Simulation summary

We ran PBEsol on HSE06 geometries on B on Si's site next to S on O's site in α-quartz SiO2 (P3221) (charge +2, spin 1/2, about C1 symmetry) and found that its total spin-up minus spin-down population of the B atoms is 0.00 electrons, its total spin-up minus spin-down population of the O atoms is 0.32 electrons, its total spin-up minus spin-down population of the S atoms is 0.67 electrons and its total spin-up minus spin-down population of the Si atoms is 0.01 electrons.
We ran r2SCAN on HSE06 geometries on the complex formed by a N-on-B antisite and a B-on-N antisite in h-BN (P6_3/mmc, no. 194) (expt. lattice, Q = +1, spin state S = 1/2, point symmetry ≈ Cs) and found that its total spin-up minus spin-down population of the B atoms is 0.03 electrons and its total spin-up minus spin-down population of the N atoms is 0.97 electrons.
We ran PBEsol on HSE06 geometries on B on C's site next to B on Si's site in 3C-SiC (F-43m) (3C polytype, charge -1, spin 1/2, about C3v symmetry) and found that its total spin-up minus spin-down population of the B atoms is 0.51 electrons, its total spin-up minus spin-down population of the C atoms is 0.35 electrons and its total spin-up minus spin-down population of the Si atoms is 0.14 electrons.
We ran DD-PBE0 on HSE06 geometries on the complex formed by a Si-on-N antisite and B replacing Si in beta-Si3N4 (q = +1, S = 1/2, 3-fold coordinated N site with a mean Si–N distance of 1.73 Å, approximate C1 symmetry) and found that its total spin-up minus spin-down population of the B atoms is 0.14 electrons, its total spin-up minus spin-down population of the N atoms is 0.40 electrons and its total spin-up minus spin-down population of the Si atoms is 0.46 electrons.